Simulation summary

CsCl-type AgLi by GGA-PBE (remark: doubtful) -> mean Fermi velocity ⟨vF⟩ 8.783 10⁵ m/s
matlockite-type SrFBr(100) (space group P4/nmm, no. 129), slab thickness = 4.2 Å by GGA-PBEsol -> calculated smallest direct gap 4.821 eV